crystal & case & functional & remark & activation barrier from the adsorbed state [eV] & apparent barrier (transition state vs. separated reactants) [eV] \\
\hline
bare cubic TaN(100), distorted & reaction Ru(chd)(CO)3 → Ru(chd)(CO)2* + CO* (Ru(chd)(CO)3 = tricarbonyl(1,3-cyclohexadiene)ruthenium), 1.54 nm² cell & RPBE//r²SCAN+rVV10 & r2SCAN+rVV10 missed its lab check on barriers; a structure isn't fully relaxed; its electronic state is in doubt; the ideal slab's distortion is peculiar to this cell; the saddle may be that of another motion & 0.39 & -0.02 \\